Compound; Space group; Theory; Density of states within about 0.4 eV of the Fermi level [states/eV per atom]
Sr3InO; Pmma; DFT-r2SCAN; 0.504